rhombohedral iron(III) bromide [R-3], +2.4% biaxial strain in the (0001) plane, other dimensions held | rVV10 | softest optical mode frequency at q = 0 (negative if unstable): -57.05 cm^-1
hexagonal tin carbide [P6₃/mmc] | PBEsol (remark: doubtful) | density of electronic states g(E) within roughly 0.2 eV on either side of the Fermi level: 0.078 states/eV per atom